Calculations on the gas-phase dissociative ionization e⁻ + GeCl2(NMe2) → GeCl(NMe2)⁺ + Cl + 2 e⁻ with CCSD(T)//ωB97X-D3(BJ) (remark: not checked against measurements) yield a thermochemical threshold energy at 0 K of 10.41 eV.